Simulation summary

clean monoclinic ZrO$_2$($\bar{1}$11) surface, Si atom (bonded to N and 3 C) of intact adsorbed SiMe3(NMe2), adsorption density 0.75 nm⁻² by PBEsol ΔSCF on r2SCAN+rVV10 geometries (remark: not checked against measurements) => Si 2p3/2 core-level shift (CLS) referenced to Si with one N and 3 C neighbors in the free SiMe3(NMe2) molecule 0.22 eV
SiO$_2$ (P3$_1$21), low-quartz structure, tension ∥ [2$\bar{1}$$\bar{1}$3], all other σ$_{ij}$ = 0 by DFT-r2SCAN (remark: the indices depend on the axes' setting, which may be turned 180° about c from the usual one) => volume change at 7.2% tensile strain 6.8 %, volume change at 7.5% tensile strain 6.9 %, volume change at 8.8% tensile strain 7.1 %, volume change at 10% tensile strain 7.3 %, volume change at 12.5% tensile strain 7.9 %, volume change at 15% tensile strain 8.3 %
pristine (101) face of TiO$_2$ in the anatase structure, ordered monolayer of the carboxylic acid C5H10O2 (R-COOH → RCOO* + H*, R = butyl, H* on a surface anion), 5.17 molecules/nm², 2 per cell by r2SCAN+rVV10 on rev-vdW-DF2 geometries (remark: this kind of calculation missed its lab check; such changes were mostly too negative; protons moved, so the layer isn't quite the equation's product) => coating-induced vacuum level shift without band bending -1.56 eV
gas-phase reaction SiMe3(NC4H8) + H2O → SiMe2(NC4H8)(OH) + CH4, NC4H8: pyrrolidino by transition-state theory on CCSD(T)//PBE0-D3(BJ) (remark: not checked against measurements; the barrier from the reactants' complex may be much higher) => log10 k$_{eff}$ (s⁻¹) per molecule at 100 Pa co-reactant pressure and 200 °C -19.6, log10 k$_{eff}$ (s⁻¹) per molecule at 100 Pa co-reactant pressure and 300 °C -15.8, log10 k$_{eff}$ (s⁻¹) per molecule at 100 Pa co-reactant pressure and 400 °C -13.2
amorphous In-Ga mixed oxide with a molar In-to-Ga ratio of 2:1, O atom (bonded to 2 In and 2 Ga; 2.59 Å from the defect) at an O vacancy holding one H (charge +1; as H on metal; the missing O was bonded to 3 In and 1 Ga; nearest metals In at 2.1 Å, Ga at 2.1 Å, In at 2.4 Å, In at 2.6 Å and In at 3.3 Å) by LAK on r2SCAN geometries (remark: such values missed their lab check; a learned potential made the glass) => NQCC C_Q for ¹⁷O -3.13 MHz
neutral complex [Ge(C$_3$H$_2$O$_4$)$_2$(H$_2$O)$_2$] in water, octahedral, singlet, ligand bound by 4 carboxyl O; ligand, in any protonation state: malonate by ωB97M-V/SMD//B3LYP-D4 with no outer waters => IAO charge on Ge 1.72 e, mean intrinsic atomic orbital charge per malonate ligand -1.14 e, average net charge per water ligand from IAO population analysis 0.28 e, IAO partial charge of the most positively charged hydrogen atom 0.462 e
an N vacancy with added 2 F near the interface of Si3N4 on Si(001), 0.1 Å into the Si from interface 1 by HISS (remark: one site in one model; the same calculation in HSE06 missed its lab check) => thermodynamic charge-state transition energy (+1/0) from the top of the silicon valence band 0.91 eV
amorphous InGaZnO4, O atom (bonded to 2 In and 1 Ga; to 2 In and 2 Ga without the defect; 2.37 Å from the defect) at interstitial H (charge -1; as a hydroxyl; nearest metals Ga at 2.4 Å, Zn at 2.7 Å, In at 2.7 Å, Ga at 2.9 Å and Ga at 3.0 Å) by DFT-r2SCAN (remark: such values missed their lab check; a learned potential made the glass; metals trap two of the electrons, and in HSE06 such forms are almost never as stable as charge +1; includes a lasting rearrangement of the glass; the sign means little, as η is near 1) => NQCC C_Q for ¹⁷O 4.32 MHz, EFG asymmetry parameter η 0.95